DFT results

Crystal & Symmetry & Theory & Volume [Å³/atom] \\
\hline
Au₂Sb₃ & P6₃/mmc & r²SCAN+D4 & 24.0 \\